Calculated properties

Ni3Rh (space group P6_3/mmc) was studied in PBEsol+SOC, where its density of states within about 0.2 eV of the Fermi level equals 1.642 states/eV per atom, its largest spin moment on one atom equals 0.802 μB and its largest orbital moment on one atom, in size equals 0.049 μB.
AgYCaS3(100) surface (space group P2_1/m) (7.3 Å film) was studied in LDA, where its electron affinity equals 4.43 eV.
Within r²SCAN, a zinc atom occupying an indium lattice site (Zn_In) in InNb2Hf2 (space group I4/mmm) (1 in 5) is found to have a substitution energy of 0.25 eV.
The (11-20) surface of Ti2SnO6 (space group P-31m) (10.0 Å film) was studied in HISS+SOC, where its calculated band gap equals 4.71 eV.